Calculated properties

Ca$_5$Mg$_4$In$_4$ [No. 87] / r2SCAN meta-GGA / maximum ρλ over the transport axes 31.7 ×10⁻¹⁶ Ω m² / transport spin polarisation 8 %
MnCo$_2$Ga$_3$ [No. 123] / r2SCAN meta-GGA / bulk elastic modulus 129 GPa
Tl$_3$Sc$_2$InTe$_6$ [No. 12] / r2SCAN+rVV10 / free-carrier plasma frequency 1.26 eV / r.m.s. Fermi speed 3.29 ×10⁵ m/s / electrical resistivity times electron MFP 123 ×10⁻¹⁶ Ω m² / minimum plasma frequency 1.16 eV / largest principal value of ω$_p$ 1.33 eV / ρλ product along the best axis 107 ×10⁻¹⁶ Ω m²
HfZrSi$_2$O$_8$ [No. 119] / r2SCAN meta-GGA / electron effective mass in the ab plane 1.7 mₑ
Tl$_3$Sr$_2$PaO$_6$ [No. 12] / r2SCAN meta-GGA / nearest-neighbour Pa–O distance 2.17 Å / nearest-neighbour Sr–O distance 2.52 Å / nearest-neighbour Tl–O distance 2.76 Å
spinel magnesium indium sulfide / HSE06 hybrid DFT / theoretical energy gap 2.75 eV
Li$_2$SrHfCl$_8$ [No. 2] / r2SCAN+rVV10 / E$_{form}$ -2.30 eV per atom
La$_6$Zn$_2$C [No. 14] / r2SCAN meta-GGA / E$_{form}$ -0.20 eV per atom